crystal & theory & remark & log10 of the per-collision reaction probability at 100 °C in the high-pressure limit & log10 of the per-collision reaction probability at 200 °C in the high-pressure limit & log10 of the per-collision reaction probability at 300 °C in the high-pressure limit & log10 of the per-collision reaction probability at 400 °C in the high-pressure limit \\
\hline
gas-phase abstraction Pt(MeCp)(CH3)3 + NH2 → Pt(MeCp)(CH2)(CH3)2 + NH3 & transition-state theory with Eckart tunneling on ωB97M-V//ωB97X-D3(BJ) & not checked against measurements & -7.3 & -6.9 & -6.5 & -6.2 \\